(101) surface of α-cristobalite SiO$_2$ with 4.9 Q³ silanols/nm², band of the antisymmetric Mo-Cl stretch of Cl bonded to Mo (the higher in wavenumber of 2 such; one mode per cell) at the reacting site after the step O-MoCl4* + SiH4 → O-MoHCl3* + SiH3Cl (earlier: MoCl5 binds at O-H and loses Cl as HCl), in-plane cell area of 1.6 nm² | DFT-PBEsol (remark: such values missed their lab check in r2SCAN+rVV10; the product may have lower forms; less sure, as it couples to atoms that were held) | harmonic frequency 423 cm⁻¹